Formula & Symmetry & System & Method & Remark & Result \\
\hline
reduced-density amorphous InGaZnO4 (ρ = 5.24 g cm⁻³) & - & Ga atom (neighbours O at 1.84, 1.85, 1.90 and 1.91 Å; nearest metal Zn at 3.07 Å; 2.88 Å from the defect) at interstitial H (charge +1; as a hydroxyl; nearest metals In at 2.4 Å, In at 2.6 Å, Ga at 2.9 Å, Ga at 3.0 Å and Zn at 3.2 Å) & r2SCAN ΔSCF & not checked against measurements; a learned potential made the glass; without the cell's charged background, about 0.2 eV higher per unit of positive charge & gallium 2p core-level binding energy minus its mean value in the film without defects 0.07 eV \\
amorphous Ga2O3 & - & Ga atom (neighbours O at 1.81, 1.84, 1.85 and 1.91 Å; nearest metal Ga at 3.12 Å; 2.4 Å from the defect) at interstitial H (charge +1; as a hydroxyl; nearest metals Ga at 2.3 Å, Ga at 2.4 Å, Ga at 2.4 Å, Ga at 2.8 Å and Ga at 3.0 Å) & HSE06 ΔSCF on r2SCAN geometries & not checked against measurements; a learned potential made the glass; without the cell's charged background, about 0.2 eV higher per unit of positive charge & gallium 2p core-level binding energy minus its mean value in the film without defects 0.57 eV \\
wurtzite gallium nitride & #186 & Ga antisite on the N site, charge -2, atom: Ga with 4 Ga at 2.18 Å, part of the defect & PBEsol ΔSCF on r2SCAN geometries & such values missed their lab check, which had only other elements & Ga 2p core-level shift relative to the perfect crystal -3.14 eV \\